Calculated properties

Within TM, MoFe4Au (F-43m) (+2% biaxial strain in the (001) plane) (remark: doubtful) is found to have a net magnetic moment μ of 1.11 μB per atom. Within MVS, Ag1 Cu2 Ni3 (P-3m1) is found to have a net magnetic moment μ of 0.28 μB per atom. CoMn (P3m1) (-2.4% biaxial strain in the (10-10) plane) was studied in GGA-PBEsol, where its net magnetic moment μ equals 0.49 μB per atom. Zr4CrFe3 (P4/mmm) was studied in r²SCAN (remark: doubtful: the cell isn't fully relaxed), where its net magnetic moment μ equals 0.53 μB per atom. Within DFT-LDA, Br2 Cl4 K2 Mn1 (I4/mmm) ([001] axis strained uniaxially by -1.2%) is found to have a net magnetic moment μ of 0.33 μB per atom. Within GGA-PBEsol, C1 Co1 Fe1 (P2/m) (+−+− spin arrangement) is found to have a net magnetic moment μ of 0.00 μB per atom. Fe2 Ni4 Pt1 (Imm2) was studied in HSE, where its net magnetic moment μ equals 1.43 μB per atom. Ag6 Al1 Co1 (P4/mmm) (+2.25% (001) biaxial strain) was studied in r²SCAN, where its net magnetic moment μ equals 0.00 μB per atom. C1 Fe1 Ga1 La2 (P4/mmm) was studied in r²SCAN, where its net magnetic moment μ equals 0.27 μB per atom. Within HSE, Hf1 Se6 V2 (C2/m) is found to have a net magnetic moment μ of 0.27 μB per atom. Within DFT-LDA, Cr1 Nb1 O3 (R-3c) is found to have a net magnetic moment μ of 0.90 μB per atom. Within WC, Co1 Ir1 Zn2 (P4/mmm) is found to have a net magnetic moment μ of 0.25 μB per atom. Co1 La1 Si1 (P4/nmm) was studied in WC, where its net magnetic moment μ equals 0.10 μB per atom. Within MS-B86bl, Fe3 N2 (I4/mmm) (collinear AFM, moments changing sign from one (100) plane to the next) is found to have a net magnetic moment μ of 0.00 μB per atom. Within TASK, MnGe2O5 (P-1) (remark: not the ground state) is found to have a net magnetic moment μ of 0.62 μB per atom. Nb1 Ni7 (Fm-3m) was studied in r²SCAN, where its net magnetic moment μ equals 0.28 μB per atom.